Calculated properties

With r2SCAN meta-GGA, we obtain for monoclinic TiRh4Pt4 (No. 8) an unscreened plasma energy of the conduction electrons of 3.84 eV, a smallest eigenvalue of the unscreened plasma frequency tensor of 3.60 eV, a plasmonic quality factor −ε1/ε2 at 633 nm of 0.48, an absorptance averaged over the solar spectrum in the opaque limit of 25 %, a T_lum (film thickness 10 nm) of 11 % and a width of the hyperbolic frequency range of 0.00 eV.
Calculations on monoclinic Ca8Zn2P (No. 12) with r2SCAN meta-GGA yield a mean Bader effective charge QB of Ca of 0.99 e, a mean Bader effective charge QB of Zn of -2.62 e and a mean Bader effective charge QB of P of -2.28 e.
With r2SCAN meta-GGA, we obtain for Mg2Ru5AlB2 (P4/mbm) a plasma frequency ωp of 4.77 eV, a r.m.s. Fermi speed of 4.05 ×10⁵ m/s, a product of electrical resistivity ρ and carrier mean free path λ of 10.4 ×10⁻¹⁶ Ω m², a min. plasma freq. of 3.34 eV, a largest intraband plasma frequency of 6.78 eV and a resistivity–mean free path product along the best axis of 5.31 ×10⁻¹⁶ Ω m².
Calculations on orthorhombic SrPtSn2 (No. 71) with r2SCAN meta-GGA yield a Fermi-level DOS including spin-orbit effects of 0.36 per eV per atom.
Calculations on tetragonal YMnCoB2 (No. 119) with r2SCAN meta-GGA yield a real part of the dielectric constant at a wavelength of 633 nm of 1.6 and an imaginary dielectric function ε2(633 nm) of 17.
Calculations on Ti2Ge3Si (Pmma) with r2SCAN meta-GGA yield a stiffness matrix element C44 of 80.8 GPa, a stiffness matrix element C55 of 96.5 GPa and a stiffness matrix element C66 of 109 GPa.
Calculations on Ca4Cu3Ge (Pmm2) with r2SCAN meta-GGA yield a volume-normalized absorption cross section of a small nanosphere in water (400–700 nm) of 30 μm²/μm³ and a volume-normalized absorption cross section of a small nanosphere in water (700–1350 nm) of 8.2 μm²/μm³.
With r2SCAN meta-GGA, we obtain for Ca3Ir2Si3 (Cmcm) a product of resistivity and electron mean free path along the least favourable axis of 56.5 ×10⁻¹⁶ Ω m².